{"formula": "tetragonal BaVNiP2", "sg": "No. 119", "case": "-1% biaxial strain parallel to (001)", "xc": "PBEsol", "ΔE vs. the undeformed cell [meV per atom]": 2.005, "direction-averaged in-plane stress σ_ip (positive for tension) [GPa]": -1.593}